First-principles data

compound  space group  system  experimental value  theory  result
Li2Ga2SSe3  C2  -  -  SevenNet-0 (machine-learned potential)  ΔE_f -0.9 eV atom⁻¹
delafossite copper aluminum oxide  R-3m  under uniaxial strain of -1% in the [0001] direction  unstrained CuAlO2 (delafossite, R-3m): thermal conductivity 3.5 W/(m K) (298 K, bulk material), thermal conductivity 3.5 W/(m K) (298 K)  r2SCAN  lowest Γ-point phonon frequency excluding acoustic modes (imaginary reported as negative) 155.2 1/cm; average lattice thermal conductivity at 300 K 66.21 W m⁻¹ K⁻¹; in-plane (⊥ c) lattice thermal conductivity at 300 K 59.66 W m⁻¹ K⁻¹; phonon thermal conductivity along the c-axis at 300 K 79.30 W m⁻¹ K⁻¹; direction-averaged lattice contribution to the thermal conductivity at 300 K with every element isotopically pure 67.28 W m⁻¹ K⁻¹
CsTlSnCl5Br  Imm2  -  -  PBEsol  ΔE_f -1.3 eV atom⁻¹
Ca3BPO3  P63/mmc  -  -  mTASK  theoretical minimum direct energy gap 4.411 eV